Computed values

HSE06 ΔSCF on r²SCAN geometries gives a Ga atom (neighbours O at 1.88, 1.93, 2.00 and 2.16 Å; H at 1.55 Å; nearest metal Ga at 2.83 Å; 1.55 Å from the defect) at an O vacancy holding two H (charge +2; as one H on metal and a hydroxyl; the missing O was bonded to 3 Ga; nearest metals Ga at 2.0 Å, Ga at 2.2 Å, Ga at 2.6 Å, Ga at 3.2 Å and Ga at 3.4 Å) in amorphous In-Ga mixed oxide with a molar In-to-Ga ratio of 1:5 (remark: not checked against measurements; a learned potential made the glass; without the cell's charged background, about 0.2 eV higher per unit of positive charge) a Ga 2p chemical shift in binding energy, referenced to the average of all Ga sites in the defect-free film of -0.12 eV. r²SCAN ΔSCF gives a Ga atom (neighbours O at 1.83, 1.85 and 1.90 Å; H at 1.58 Å; nearest metal Ga at 3.09 Å; 1.58 Å from the defect) at an O vacancy holding one H (charge +1; as H on metal; the missing O was bonded to 1 In and 3 Ga; nearest metals Ga at 2.0 Å, Ga at 2.3 Å, Ga at 2.4 Å, In at 2.5 Å and Ga at 3.7 Å) in amorphous form of InGaZnO4 (remark: not checked against measurements; a learned potential made the glass; without the cell's charged background, about 0.2 eV higher per unit of positive charge) a Ga 2p chemical shift in binding energy, referenced to the average of all Ga sites in the defect-free film of -0.04 eV. r²SCAN ΔSCF predicts that a Ga atom (with a share of the trapped electrons; neighbours O at 1.86, 1.87 and 1.90 Å; nearest metal Ga at 2.42 Å; 2.09 Å from the defect) at an O vacancy (charge 0; the missing O was bonded to 4 Ga; nearest metals Ga at 1.8 Å, Ga at 2.1 Å, Ga at 2.3 Å, Ga at 2.3 Å and Ga at 3.2 Å) in amorphous In-Ga mixed oxide with a molar In-to-Ga ratio of 1:2 (remark: not checked against measurements; a learned potential made the glass) has a Ga 2p chemical shift in binding energy, referenced to the average of all Ga sites in the defect-free film of -0.43 eV. LAK ΔSCF on r²SCAN geometries predicts that a Ga atom (neighbours O at 1.82, 1.86 and 1.86 Å; H at 1.68 Å; nearest metal Zn at 2.91 Å; 1.68 Å from the defect) at an O vacancy holding one H (charge -1; as H on metal; the missing O was bonded to 3 Ga; nearest metals Ga at 1.9 Å, Ga at 1.9 Å, Ga at 2.3 Å, Zn at 3.2 Å and Ga at 3.3 Å) in amorphous Ga-Zn oxide (Ga:Zn = 2:1) (remark: not checked against measurements; a learned potential made the glass; metals trap two of the electrons, and in HSE06 such forms are almost never as stable as charge +1; without the cell's charged background, about 0.2 eV higher per unit of positive charge) has a Ga 2p chemical shift in binding energy, referenced to the average of all Ga sites in the defect-free film of -0.11 eV. r²SCAN ΔSCF predicts that a Ga atom (neighbours O at 1.86, 1.92, 1.94, 1.98 and 2.04 Å; nearest metal In at 3.07 Å; 2.44 Å from the defect) at interstitial H (charge +1; as a hydroxyl; nearest metals Ga at 2.4 Å, In at 2.5 Å, Ga at 2.5 Å, In at 2.5 Å and In at 2.6 Å) in amorphous In-Ga mixed oxide with a molar In-to-Ga ratio of 3:1 (remark: not checked against measurements; a learned potential made the glass; the structure isn't a minimum in HSE06; without the cell's charged background, about 0.2 eV higher per unit of positive charge) has a Ga 2p chemical shift in binding energy, referenced to the average of all Ga sites in the defect-free film of 0.40 eV. r²SCAN ΔSCF predicts that a Ga atom (neighbours O at 1.93, 1.94, 1.98 and 1.98 Å; H at 1.74 Å; nearest metal In at 3.12 Å; 1.58 Å from the defect) at an O vacancy holding one H (charge +1; as H on metal; the missing O was bonded to 2 In and 1 Ga; nearest metals Ga at 1.6 Å, In at 2.2 Å, In at 2.6 Å, In at 3.2 Å and In at 3.6 Å) in amorphous In-Ga-Zn oxide (In:Ga:Zn = 3:1:1) (remark: not checked against measurements; a learned potential made the glass; without the cell's charged background, about 0.2 eV higher per unit of positive charge) has a Ga 2p chemical shift in binding energy, referenced to the average of all Ga sites in the defect-free film of 0.46 eV. LAK ΔSCF on r²SCAN geometries predicts that a Ga atom (neighbours O at 1.82, 1.83, 1.86 and 1.92 Å; nearest metal Zn at 3.03 Å; 2.09 Å from the defect) at an O vacancy (charge +2; the missing O was bonded to 1 In, 2 Ga and 1 Zn; nearest metals Ga at 2.1 Å, Ga at 2.2 Å, In at 2.7 Å, Ga at 3.0 Å and Zn at 3.1 Å) in In-Ga-Zn oxide (amorphous, 2:1:1 metal atomic ratio) (remark: not checked against measurements; a learned potential made the glass; includes a lasting rearrangement of the glass; without the cell's charged background, about 0.2 eV higher per unit of positive charge) has a Ga 2p chemical shift in binding energy, referenced to the average of all Ga sites in the defect-free film of 0.14 eV. r²SCAN ΔSCF gives a random atom in In-Ga-Zn oxide (amorphous, 1:4:1 metal atomic ratio) (non-defective) (remark: not checked against measurements; a learned potential made the glass) an average Ga 2p binding energy shift of 4 sites with respect to the Ga average in the defect-free film of -0.07 eV, a Ga 2p core-level shift (CLS) from the mean Ga 2p BE of the defect-free film, minimum across 4 sites of -0.27 eV, a Ga 2p BE shift vs. the defect-free film's Ga mean (highest of 4 sites) of 0.01 eV, an intersite spread in the chemical shift of the Ga 2p photoelectron binding energy (1σ, 4 sites) of 0.13 eV, an average In 3d binding energy shift of 4 sites with respect to the In average in the defect-free film of -0.15 eV and an In 3d core-level shift (CLS) from the mean In 3d BE of the defect-free film, minimum across 4 sites of -0.45 eV.